Computed values

CsHO (Cmc2_1) by DFT-LDA → average volume per atom 16.5 Å3/atom
LaLuCo2Si2 (Imma), -2.4% uniaxial strain along [100] by r2SCAN meta-GGA → average volume per atom 18.3 Å3/atom
Hf3ZrTi2Au3Cu3 (Cmm2) by DFT (PBEsol) (remark: doubtful: it relaxed to a cell whose proportions differ from the given one's by over 8%) → average volume per atom 16.9 Å3/atom
MgHgS2 (Pmc21) by HSE06 hybrid DFT → average volume per atom 24.3 Å3/atom